DFT results

Hf₅Nb₃ (space group C2/m) by r2SCAN -> magnetic moment 0.00 μ_B/atom
MgGe₂Bi₂ (space group P3) by r2SCAN+rVV10 -> volume 28.2 Å³/atom